Computed values

compound, case, theory, ²⁷Al quadrupolar coupling constant [MHz], atomic spin population (Voronoi partitioning) [electrons]
wurtzite AlN, "complex formed by a B dopant on an Al site and a Li dopant on an Al site (B_Al–Li_Al), charge 0, spin 1, about C1 symmetry, nucleus: Al with 4 N at 1.87 to 1.91 Å, 3.03 Å from the atom with the most spin", PBEsol on HSE06 geometries, 4.73, 0.002